Simulation summary

When monoclinic Sc2I3 (space group C2/m, no. 12) is calculated with HISS, the calculated widest DOS gap near the Fermi level EF is 0.841 eV and the calculated E_LUMO − E_HOMO is 0.841 eV.

When rhombohedral GeSb2Te4 (space group R3m, no. 160) is calculated with vdW-DF-cx, the calculated widest DOS gap near the Fermi level EF is 0.301 eV and the calculated E_LUMO − E_HOMO is 0.301 eV.